Calculated properties

## Y-Co-Ga compound Y$_{4}$CoGa$_{3}$ (Pmm2)
r2SCAN results
calculated band gap: 0.00 eV

## chalcopyrite ZnGeSb$_{2}$ (I$\bar{4}$2d)
r²SCAN with the gap of HSE06, with independent particles results
extinction coefficient k of the film at 365 nm: 2.08
film n at 365 nm: 3.67

## rubidium scandium oxide RbScO$_{2}$ (P6$_{3}$/mmc), (0001) facet
r2SCAN results
remark: may be polar
surface formation energy: 2.40 J m-2

## barium aluminum nitride Ba$_{3}$Al$_{2}$N$_{4}$ (Pnna)
HSE06 results
net spin moment: 0.00 Bohr magnetons per atom